## SmAg₂Si₂(001) slab [I4/mmm, tetragonal], a half layer of Ag termination above Si
DFT (r2SCAN) results
WF: 3.59 eV

## Ba₂LaB₁₈(001) slab [P4/mmm, tetragonal], a half layer of Ba termination above B, 4 B, B and Ba
DFT (r2SCAN) results
WF: 2.43 eV

## La₄GeBiTe₂(111) slab [P2/m, monoclinic], La termination above La₂GeBiTe₂
r2SCAN+rVV10 results
WF: 3.23 eV

## La₅Sn₂O₁₂(11-2) slab [C2/m, monoclinic], O termination above SnO₄, O and 5 La
DFT (r2SCAN) results
WF: 5.68 eV

## Sc₅AsSe₄(011) slab [Immm, orthorhombic], a half layer of Sc termination above Se, Sc, Se, Sc and As
DFT (r2SCAN) results
WF: 2.63 eV

## CaIn(110) slab [Pm-3m, cubic], CaIn termination above CaIn
DFT (r2SCAN) results
WF: 3.17 eV

## NdRhSi₂(010) slab [Cmcm, orthorhombic], Nd termination above Si
DFT (r2SCAN) results
WF: 2.32 eV

## YB4 [P4/mbm], (110) surface, ending in B over 2 B
DFT (r2SCAN) results
WF: 4.83 eV
observed: YB4 (phase not stated): work function = 3.45 eV (1890 K, effective work function, approximate, thermionic emission)